Calculated properties

compound & case & method & remark & result \\
\hline
F-43m AlAs host with selenium incorporated at 3.12% of the arsenic lattice positions (6.8×10²⁰ cm⁻³) & periodic array of neutral dopants, at the undoped r2SCAN lattice, no spin-orbit coupling & TASK on r2SCAN geometries & the same calculation in HSE06 missed its lab check & calculated bandgap shift of the undoped host with the same number of added electrons and a uniform compensating background -0.054 eV; electron optical mass in the jellium-doped pure host at equal carrier density 0.383 m₀; unscreened Drude plasma energy with the dopants replaced by jellium at the same free-electron density 1.57 eV \\
F-43m BP host with germanium incorporated at 1.56% of the phosphorus lattice positions (6.7×10²⁰ cm⁻³) & periodic array of neutral dopants, at the undoped r2SCAN lattice, no spin-orbit coupling & r²SCAN & the same calculation in HSE06 missed its lab check & calculated host band gap change from the same number of free holes alone (jellium countercharge, no dopant atoms) 0.010 eV; optical effective mass of the undoped host with the same number of holes in a jellium background 0.395 m₀; unscreened plasma energy of the undoped host at the same hole concentration with a jellium background 1.53 eV \\
P-4m2 InAlP2 with 3.4×10²⁰ Cd atoms/cm³ occupying 3.12% of the In positions & ordered alloy, periodic array of neutral dopants, at the undoped r2SCAN lattice, no spin-orbit coupling & LAK on r2SCAN geometries & the same calculation in HSE06 missed its lab check & calculated host band gap change from the same number of free holes alone (jellium countercharge, no dopant atoms) 0.012 eV; optical effective mass of the undoped host with the same number of holes in a jellium background 0.637 m₀; unscreened plasma energy of the undoped host at the same hole concentration with a jellium background 0.858 eV \\
wurtzite CdSe (P63mc) with an I-for-Se substitution level of 2.78%, 4.9×10²⁰ per cm³ & periodic array of neutral dopants, at the undoped r2SCAN+rVV10 lattice, no spin-orbit coupling & TASK on r2SCAN geometries & the same calculation in HSE06 missed its lab check & calculated bandgap shift of the undoped host with the same number of added electrons and a uniform compensating background -0.040 eV; increase in the optical gap ΔE_g,opt (undoped host, equal electron density in jellium) 1.070 eV; electron optical mass in the jellium-doped pure host at equal carrier density 0.339 m₀; unscreened Drude plasma energy with the dopants replaced by jellium at the same free-electron density 1.41 eV \\
Ta-doped 2H-MoTe2 (P63/mmc) with 4.17% of Mo sites substituted (5.4×10²⁰ cm⁻³) & bulk layered crystal, periodic array of neutral dopants, at the undoped r2SCAN+rVV10 lattice, no spin-orbit coupling & r2SCAN on r2SCAN+rVV10 geometries & the same calculation in HSE06 missed its lab check & calculated host band gap change from the same number of free holes alone (jellium countercharge, no dopant atoms) 0.005 eV \\
Ge (Fd-3m) with Zn on 0.781% of the Ge sites (3.4×10²⁰ cm⁻³) & periodic array of neutral dopants, at the undoped r2SCAN lattice, no spin-orbit coupling, conduction band edge taken at L & TASK on r2SCAN geometries & the same calculation in HSE06 missed its lab check; the band edge that is followed isn't the host's outermost in this method & calculated host band gap change from the same number of free holes alone (jellium countercharge, no dopant atoms) 0.008 eV \\
Zn2SnO4 (P4122) doped with H on 1.56% of the O sites (7.7×10²⁰ cm⁻³) & periodic array of neutral dopants, site beside 3 Zn and 1 Sn, at the undoped r2SCAN lattice, site symmetry 1, no spin-orbit coupling & LAK on r2SCAN geometries & the same calculation in HSE06 missed its lab check & calculated bandgap shift of the undoped host with the same number of added electrons and a uniform compensating background -0.004 eV; increase in the optical gap ΔE_g,opt (undoped host, equal electron density in jellium) 0.940 eV; electron optical mass in the jellium-doped pure host at equal carrier density 0.399 m₀; unscreened Drude plasma energy with the dopants replaced by jellium at the same free-electron density 1.63 eV \\
F-43m phase of InP with Ca-for-In substitution at 6.25% of the In positions (doping level 1.2×10²¹ cm⁻³) & periodic array of neutral dopants, at the undoped r2SCAN+rVV10 lattice, no spin-orbit coupling & HSE06 on r2SCAN geometries & this method missed its lab check & calculated host band gap change from the same number of free holes alone (jellium countercharge, no dopant atoms) -0.009 eV; absorption-edge upshift ΔE (undoped host + jellium, same hole concentration p) 0.531 eV; optical effective mass of the undoped host with the same number of holes in a jellium background 0.523 m₀; unscreened plasma energy of the undoped host at the same hole concentration with a jellium background 1.80 eV \\
wurtzite CdS (P63mc) with an Br-for-S substitution level of 1.39%, 2.8×10²⁰ per cm³ & periodic array of neutral dopants, at the undoped r2SCAN+rVV10 lattice, no spin-orbit coupling & LAK on r2SCAN geometries & the same calculation in HSE06 missed its lab check & calculated bandgap shift of the undoped host with the same number of added electrons and a uniform compensating background 0.000 eV; increase in the optical gap ΔE_g,opt (undoped host, equal electron density in jellium) 0.715 eV; electron optical mass in the jellium-doped pure host at equal carrier density 0.317 m₀; unscreened Drude plasma energy with the dopants replaced by jellium at the same free-electron density 1.10 eV \\
F-43m ZnSe host with arsenic incorporated at 3.12% of the selenium lattice positions (6.9×10²⁰ cm⁻³) & periodic array of neutral dopants, at the undoped r2SCAN lattice, no spin-orbit coupling & r²SCAN & the same calculation in HSE06 missed its lab check & calculated host band gap change from the same number of free holes alone (jellium countercharge, no dopant atoms) 0.019 eV; absorption-edge upshift ΔE (undoped host + jellium, same hole concentration p) 0.290 eV; optical effective mass of the undoped host with the same number of holes in a jellium background 0.698 m₀; unscreened plasma energy of the undoped host at the same hole concentration with a jellium background 1.16 eV \\
carbon-doped P6₃mc InN with 1.39% substitution on the indium sublattice (4.5×10²⁰ dopant atoms/cm³) & periodic array of neutral dopants, at the undoped r2SCAN lattice, site symmetry m, no spin-orbit coupling & TASK on r2SCAN geometries & the same calculation in HSE06 missed its lab check & calculated bandgap shift of the undoped host with the same number of added electrons and a uniform compensating background -0.024 eV; increase in the optical gap ΔE_g,opt (undoped host, equal electron density in jellium) 1.263 eV; electron optical mass in the jellium-doped pure host at equal carrier density 0.307 m₀; unscreened Drude plasma energy with the dopants replaced by jellium at the same free-electron density 1.41 eV \\
BP (F-43m) with Te on 6.25% of the P sites (2.7×10²¹ cm⁻³) & periodic array of neutral dopants, at the undoped r2SCAN lattice, no spin-orbit coupling & LAK on r2SCAN geometries & the same calculation in HSE06 missed its lab check & calculated bandgap shift of the undoped host with the same number of added electrons and a uniform compensating background -0.022 eV; electron optical mass in the jellium-doped pure host at equal carrier density 0.451 m₀; unscreened Drude plasma energy with the dopants replaced by jellium at the same free-electron density 2.86 eV \\
HfS2 in space group P-3m1 doped to 3.1×10²⁰ cm⁻³ with N on the S sublattice (1.04% of sites) & bulk layered crystal, periodic array of neutral dopants, at the undoped r2SCAN+rVV10 lattice, no spin-orbit coupling & r2SCAN on r2SCAN+rVV10 geometries & the same calculation in HSE06 missed its lab check & calculated host band gap change from the same number of free holes alone (jellium countercharge, no dopant atoms) 0.011 eV; optical effective mass of the undoped host with the same number of holes in a jellium background 0.820 m₀; unscreened plasma energy of the undoped host at the same hole concentration with a jellium background 0.722 eV \\
Zn2SnO4 (P4122) with Cl on 3.12% of the O sites (1.5×10²¹ cm⁻³) & periodic array of neutral dopants, site beside 3 Zn and 1 Sn, at the undoped r2SCAN lattice, site symmetry 1, no spin-orbit coupling & TASK on r2SCAN geometries & the same calculation in HSE06 missed its lab check & calculated bandgap shift of the undoped host with the same number of added electrons and a uniform compensating background -0.055 eV; increase in the optical gap ΔE_g,opt (undoped host, equal electron density in jellium) 1.244 eV; electron optical mass in the jellium-doped pure host at equal carrier density 0.481 m₀; unscreened Drude plasma energy with the dopants replaced by jellium at the same free-electron density 2.10 eV \\
MgZnO2 (Pmc21) with H on 6.25% of the O sites (2.6×10²¹ cm⁻³) & ordered alloy, periodic array of neutral dopants, site beside 2 Mg and 2 Zn, at the undoped r2SCAN lattice, site symmetry m, no spin-orbit coupling & LAK on r2SCAN geometries & the same calculation in HSE06 missed its lab check; another form is close in energy, and other methods may prefer it & calculated bandgap shift of the undoped host with the same number of added electrons and a uniform compensating background -0.029 eV; increase in the optical gap ΔE_g,opt (undoped host, equal electron density in jellium) 1.556 eV; electron optical mass in the jellium-doped pure host at equal carrier density 0.595 m₀; unscreened Drude plasma energy with the dopants replaced by jellium at the same free-electron density 2.48 eV \\
V-substituted InGaZnO4 (R3m, 11.1% of the Zn sublattice, 1.4×10²¹ cm⁻³) & crystal with Ga and Zn in separate layers, periodic array of neutral dopants, at the undoped r2SCAN lattice, no spin-orbit coupling & LAK on r2SCAN geometries & the same calculation in HSE06 missed its lab check & calculated bandgap shift of the undoped host with the same number of added electrons and a uniform compensating background 0.017 eV; increase in the optical gap ΔE_g,opt (undoped host, equal electron density in jellium) 1.343 eV; electron optical mass in the jellium-doped pure host at equal carrier density 0.465 m₀; unscreened Drude plasma energy with the dopants replaced by jellium at the same free-electron density 2.01 eV \\
Zn2SnO4 (P4122) with F on 3.12% of the O sites (1.5×10²¹ cm⁻³) & periodic array of neutral dopants, site beside 3 Zn and 1 Sn, at the undoped r2SCAN lattice, site symmetry 1, no spin-orbit coupling & LAK on r2SCAN geometries & the same calculation in HSE06 missed its lab check; another form is close in energy, and other methods may prefer it & calculated bandgap shift of the undoped host with the same number of added electrons and a uniform compensating background -0.008 eV; increase in the optical gap ΔE_g,opt (undoped host, equal electron density in jellium) 1.353 eV; electron optical mass in the jellium-doped pure host at equal carrier density 0.465 m₀; unscreened Drude plasma energy with the dopants replaced by jellium at the same free-electron density 2.14 eV \\
wurtzite CdSe (P63mc) with an Cl-for-Se substitution level of 2.78%, 4.9×10²⁰ per cm³ & periodic array of neutral dopants, at the undoped r2SCAN+rVV10 lattice, no spin-orbit coupling & HSE06 on r2SCAN geometries & this method missed its lab check & calculated bandgap shift of the undoped host with the same number of added electrons and a uniform compensating background -0.058 eV; increase in the optical gap ΔE_g,opt (undoped host, equal electron density in jellium) 1.222 eV; electron optical mass in the jellium-doped pure host at equal carrier density 0.312 m₀; unscreened Drude plasma energy with the dopants replaced by jellium at the same free-electron density 1.47 eV \\
F-43m CdTe host with copper incorporated at 3.12% of the cadmium lattice positions (4.5×10²⁰ cm⁻³) & periodic array of neutral dopants, at the undoped r2SCAN+rVV10 lattice, no spin-orbit coupling & TASK on r2SCAN geometries & the same calculation in HSE06 missed its lab check & calculated host band gap change from the same number of free holes alone (jellium countercharge, no dopant atoms) 0.017 eV; absorption-edge upshift ΔE (undoped host + jellium, same hole concentration p) 0.257 eV; optical effective mass of the undoped host with the same number of holes in a jellium background 0.622 m₀; unscreened plasma energy of the undoped host at the same hole concentration with a jellium background 1.00 eV \\
InSb (F-43m) with S on 3.12% of the Sb sites (4.5×10²⁰ cm⁻³) & periodic array of neutral dopants, at the undoped r2SCAN+rVV10 lattice, no spin-orbit coupling & LAK on r2SCAN geometries & the same calculation in HSE06 missed its lab check & calculated bandgap shift of the undoped host with the same number of added electrons and a uniform compensating background -0.005 eV \\
F-43m GaP host with selenium incorporated at 3.12% of the phosphorus lattice positions (7.7×10²⁰ cm⁻³) & periodic array of neutral dopants, at the undoped r2SCAN lattice, no spin-orbit coupling & TASK on r2SCAN geometries & the same calculation in HSE06 missed its lab check & calculated bandgap shift of the undoped host with the same number of added electrons and a uniform compensating background -0.023 eV \\
GaP (F-43m) with S on 6.25% of the P sites (1.5×10²¹ cm⁻³) & periodic array of neutral dopants, at the undoped r2SCAN lattice, no spin-orbit coupling & r²SCAN & the same calculation in HSE06 missed its lab check & calculated bandgap shift of the undoped host with the same number of added electrons and a uniform compensating background -0.019 eV \\
hafnium-doped Ga2O3 in the α (R-3c) phase (Hf on 3.12% of Ga sites, 1.3×10²¹ Hf atoms per cm³) & periodic array of neutral dopants, at the undoped r2SCAN lattice, no spin-orbit coupling & r²SCAN & the same calculation in HSE06 missed its lab check & calculated bandgap shift of the undoped host with the same number of added electrons and a uniform compensating background -0.018 eV; electron optical mass in the jellium-doped pure host at equal carrier density 0.437 m₀; unscreened Drude plasma energy with the dopants replaced by jellium at the same free-electron density 2.02 eV \\
P-4m2 Si3Ge with 1.9×10²⁰ As atoms/cm³ occupying 0.521% of the Si positions & ordered alloy, periodic array of neutral dopants, site beside 2 Si and 2 Ge, at the undoped r2SCAN lattice, site symmetry mm2, no spin-orbit coupling & TASK on r2SCAN geometries & the same calculation in HSE06 missed its lab check; another form is close in energy, and other methods may prefer it & calculated bandgap shift of the undoped host with the same number of added electrons and a uniform compensating background -0.008 eV \\
Zn2SnO4 (P4122) doped with Hf on 3.12% of the Zn sites (7.7×10²⁰ cm⁻³) & periodic array of neutral dopants, site beside 6 O, at the undoped r2SCAN lattice, no spin-orbit coupling & TASK on r2SCAN geometries & the same calculation in HSE06 missed its lab check & calculated bandgap shift of the undoped host with the same number of added electrons and a uniform compensating background -0.054 eV; increase in the optical gap ΔE_g,opt (undoped host, equal electron density in jellium) 1.244 eV; electron optical mass in the jellium-doped pure host at equal carrier density 0.482 m₀; unscreened Drude plasma energy with the dopants replaced by jellium at the same free-electron density 2.10 eV \\
sulfur-doped P6₃mc InN with 1.39% substitution on the nitrogen sublattice (4.5×10²⁰ dopant atoms/cm³) & periodic array of neutral dopants, at the undoped r2SCAN lattice, no spin-orbit coupling & TASK on r2SCAN geometries & the same calculation in HSE06 missed its lab check & calculated bandgap shift of the undoped host with the same number of added electrons and a uniform compensating background -0.024 eV; increase in the optical gap ΔE_g,opt (undoped host, equal electron density in jellium) 1.263 eV; electron optical mass in the jellium-doped pure host at equal carrier density 0.307 m₀; unscreened Drude plasma energy with the dopants replaced by jellium at the same free-electron density 1.41 eV \\
AlN (space group P63mc) doped with 1.3×10²¹ cm⁻³ O (2.78% of the N sublattice) & periodic array of neutral dopants, at the undoped r2SCAN lattice, no spin-orbit coupling & TASK on r2SCAN geometries & the same calculation in HSE06 missed its lab check & calculated bandgap shift of the undoped host with the same number of added electrons and a uniform compensating background -0.057 eV \\
F-43m phase of BAs with C-for-B substitution at 3.12% of the B positions (doping level 1.1×10²¹ cm⁻³) & periodic array of neutral dopants, at the undoped r2SCAN lattice, no spin-orbit coupling & HSE06 on r2SCAN geometries & this method missed its lab check & calculated bandgap shift of the undoped host with the same number of added electrons and a uniform compensating background -0.030 eV; electron optical mass in the jellium-doped pure host at equal carrier density 0.366 m₀; unscreened Drude plasma energy with the dopants replaced by jellium at the same free-electron density 2.07 eV \\
InAlP2 (P-4m2) with Cd on 12.5% of the Al sites (1.4×10²¹ cm⁻³) & ordered alloy, periodic array of neutral dopants, at the undoped r2SCAN lattice, no spin-orbit coupling & TASK on r2SCAN geometries & the same calculation in HSE06 missed its lab check; the band edge that is followed isn't the host's outermost in this method & calculated host band gap change from the same number of free holes alone (jellium countercharge, no dopant atoms) 0.064 eV \\